{"compound": "second transition state of Zr-O bond rupture in the wet etching of ZrO2 by aqueous HF2⁻ (cluster model Zr(OH)F2-OZr(OH)3)", "system": "3 further explicit waters, etchant at 1 mol/L, a path on which the metal first binds the new group; at this point: Zr-F forms, Zr-O breaks and H transfer", "method": "B3LYP-D4/C-PCM", "r(Zr–O_leaving) [Å]": 2.155, "modulus of the imaginary frequency ωi [1/cm]": 95, "forming Zr–F bond distance [Å]": 3.089, "bond angle between the attacking and departing groups [degrees]": 63}